First-principles data

When C6H18Cr2N12 (R-3) (+1.6% uniaxial strain along [1-100]) is calculated with rVV10 (remark: doubtful), the mean electron mass is 4.96 m_e. We ran HSE06 on Ga2TeSe4 (I4/m) (+2% uniaxial strain along [001]) and found that its mean electron mass is 0.24 m_e. When C20H16 (P-1) (at 3 GPa) is calculated with HSE06+D3 (remark: doubtful), the mean electron mass is 3.16 m_e. When C2Cl4N3P (Cmcm) (at 1.5 GPa) is calculated with HSE06+D3, the mean electron mass is 3.05 m_e. When H4Hg2N2BrCl (Pmm2) (+1.2% biaxial strain in the (001) plane) is calculated with r2SCAN, the mean electron mass is 0.50 m_e. We ran r2SCAN on BaCu2TiS4 (I222) (at 4.5 GPa) and found that its mean electron mass is 0.63 m_e. We ran mBJ on baddeleyite-type HfO2 (-0.75% biaxial strain in the (001) plane) and found that its mean electron mass is 1.36 m_e. We ran r2SCAN on MnK2Cl4Br2 (I4/mmm) and found that its mean electron mass is 0.65 m_e. We ran r2SCAN+D3(BJ) on S (Pnnm) (+3% biaxial strain in the (001) plane, other dimensions held) and found that its mean electron mass is 1.03 m_e. We ran mTASK on a sheet of Ge2Bi2Se5 (-0.5% biaxial strain in its plane) and found that its mean electron mass is 0.15 m_e. We ran rVV10 on C22H18N4O6S2 (P2_1/c) (+0.5% uniaxial strain along [100]) (remark: doubtful) and found that its mean electron mass is 5.09 m_e. We ran vdW-DF3-opt1 on C14H9I (Pnma) (at 6 GPa) and found that its mean electron mass is 0.71 m_e. We ran r2SCAN on ZnCdMgSe3 (P6_3mc) (at 1.5 GPa) and found that its mean electron mass is 0.14 m_e. We ran rSCAN on Sr9Te2SeC9 (P-62m) (on the lattice of Ca9Te2SeC9) and found that its mean electron mass is 1.27 m_e. When NaFeAlH6 (P312) (+1.5% biaxial strain in the (0001) plane) is calculated with HSE06, the mean electron mass is 1.09 m_e. When SnSc4Sb2Se (I-42m) is calculated with r2SCAN (remark: doubtful), the mean electron mass is 2.24 m_e. When C14H8Hg2I4S6 (P-1) (+2.25% biaxial strain in the (001) plane) is calculated with rVV10, the mean electron mass is 2.01 m_e. We ran HSE06+D3 on Hf2SnS5Se (P3m1) (-3% biaxial strain in the (0001) plane) and found that its mean electron mass is 0.45 m_e. When C7H5Br2NO2 (P-1) (+1.5% uniaxial strain along [001]) is calculated with HSE06+D3(BJ) (remark: doubtful), the mean electron mass is 5.38 m_e. When NaO (P6_3/mmc) is calculated with PBEsol+D3(BJ), the mean electron mass is 0.77 m_e. When Pb5GeO8 (P-1) (+2% biaxial strain in the (001) plane) is calculated with LAK (remark: doubtful), the mean electron mass is 1.41 m_e. We ran PBEsol on RbCuSi2 (P42/mmc) (remark: doubtful: it relaxed to a cell whose proportions differ from the given one's by over 8%) and found that its mean electron mass is 0.10 m_e. When monoclinic benzene (C6H6) (at 0.5 GPa) is calculated with r2SCAN+D3(BJ), the mean electron mass is 1.31 m_e. We ran vdW-DF-cx on RbCdCO3H (P-6m2) and found that its mean electron mass is 0.32 m_e.